Computed values

Crystal & Symmetry & Case & Method & DOS within ~0.4 eV of E_F [states/eV per atom] & E_strain [meV/atom] & Average in-plane stress (tensile positive) [GPa] \\
\hline
Sr3Ag2Zn2P4 & P-3m1 & (10-10) in-plane biaxial strain of +2.4% & r2SCAN meta-GGA & 0.059 & 9.357 & 2.818 \\